DFT results

rev-vdW-DF2 predicts that the AlH₂(CH₃O)* → AlH₂* + CH₃O* step on Al-terminated D0₂₃ ZrAl₃(110) has a Al-O distance in the transition state (breaking bond) of 2.36 Å, a magnitude of the transition state's imaginary frequency (rigid slab) of 183 cm-1, a net Bader charge on the adsorbate in the transition state of -1.30 e and a zero-point correction to the forward barrier of -0.02 eV.